crystal  symmetry  system  functional  remark  result
Pt  #225  free-standing (110) slab, 1.8 nm thick,, number of atomic layers N = 13  r2SCAN on rescaled PBEsol geometries  this method missed its lab check on elements' work functions  Φ 5.25 eV
loss of one Cl atom from adsorbed Ta(CH₃)₃Cl to the surface, forming Ta(CH₃)₃* and Cl*, on Al-terminated Al₃Ta(110)  -  -  r2SCAN+rVV10//rev-vdW-DF2  this method puts whole depositions too far uphill  ΔE_rxn (species adsorbed separately) 0.39 eV
gas-phase dissociative ionization e⁻ + MgCpH → MgCp + H⁺ + 2 e⁻  -  -  CCSD(T)//ωB97X-D3(BJ)  not checked against measurements  0 K thermochemical limit for the reaction 16.62 eV
AlHCl2 adsorbed on Ir(111)  -  -  optB88-vdW//rev-vdW-DF2  the same calculation in rev-vdW-DF2 missed its lab check; a bond is so stretched that an adsorbate may be little more than its pieces  energy of adsorption (negative = exothermic) -3.00 eV; formation energy E_f with respect to solid aluminum and gaseous HCl and H₂ -4.91 eV
beta-Si3N4  P63/m  interstitial N, charge -3, C3h symmetry, atom: the defect's N, with 3 Si as neighbours  r²SCAN  -  largest wavenumber from the one-atom partial Hessian (rest of the lattice frozen) 895 cm^-1; ν̃_E (intermediate-stiffness axis, all other atoms fixed) 894 cm^-1; lowest vibrational wavenumber from the single-atom partial Hessian (all other atoms frozen) 426 cm^-1
Pt₂Si  #139  randomly distributed Si_Pt substitutional defects, 9% of Pt sites, equivalent to 6.1 per 100 total lattice sites  r2SCAN on PBEsol geometries  even the perfect host changes shape in PBEsol, so it may not keep this structure; many defects may have changed form on relaxing; a cell changed shape, which a film might not allow  density of states at the Fermi level 0.33 states/(eV atom)
Si₂Ti  #70  point defect Gaᵢ  optB86b-vdW on r2SCAN geometries  not checked against measurements; it pushes an atom of Si off its site  heat of solution of Ga from bulk gallium 2.72 eV
pristine monoclinic ZrO₂(1̄11)  -  surface Zr atom (bonded to 6 O, and to C of the adsorbate; 1.4 Å below the adsorbate-free surface's top heavy atom) beside intact adsorbed Ru(EtCp)2, areal coverage of 0.75 per square nanometer  HSE06 ΔSCF on r2SCAN+rVV10 geometries  its lab check passed, but had no case like this; its calibration, in a metal, may not carry over; less sure for a transition metal in a compound  zirconium 3d5/2 ionisation energy referred to the adsorbate-free surface's vacuum level after calibration against a single measured line 186.82 eV
Al(N(CH₃)₂)3I* → Al(N(CH₃)₂)2I* + N(CH₃)₂* on the Al-terminated Al₃Ti(110) surface  -  -  harmonic transition-state theory on optB88-vdW//rev-vdW-DF2  the same calculation in rev-vdW-DF2 missed its lab check on barriers  log10 of the forward rate coefficient in s⁻¹ at 200 °C 8.6; log10 of the forward rate coefficient in s⁻¹ at 300 °C 9.4; log10 of the forward rate coefficient in s⁻¹ at 400 °C 9.9; log10 of the backward rate constant in site⁻¹ s⁻¹ at 300 °C and unit coverages 0.3
ytterbium-doped HfO₂ in the polar Pca2_1 phase, Yb on 6.25% of cation sites with compensating V_O on 1.56% of O sites  -  fully relaxed, single Hf₃₀Yb₂O₆₃ SQS  HSE06 on r2SCAN+rVV10 geometries  not checked against measurements; 4f levels left out  calculated band gap (counting any defect levels) 4.95 eV
dipolar dissociation (DD) channel e⁻ + TeO₂Br → O⁻ + [TeOBr]⁺ + e⁻ (gas phase)  -  -  ωB97M-V//ωB97X-D3(BJ)  not checked against measurements  0 K thermochemical limit for the reaction 9.89 eV
Cl-terminated Si(001)-(2×1) under +3.0% in-plane strain  -  reaction GeH4(g) + Cl* → H* + GeH3Cl(g) (exchange with a surface group; the two bonds swap partners) at a surface Si atom, periodic surface cell, 2.51 nm²  transition-state theory on rev-vdW-DF2//r2SCAN+rVV10  not checked against measurements  log₁₀ of the rate of crossing the barrier from the gas, per free site, in s⁻¹, at p = 1 Torr and T = 400 °C -6.9; log₁₀ of the rate of crossing the barrier from the gas, per free site, in s⁻¹, at p = 1 Torr and T = 600 °C -4.5; log₁₀ of the rate of crossing the barrier from the gas, per free site, in s⁻¹, at p = 1 Torr and T = 800 °C -3.0; log₁₀ of the rate of crossing the barrier from the gas, per free site, in s⁻¹, at p = 1 Torr and T = 1000 °C -1.9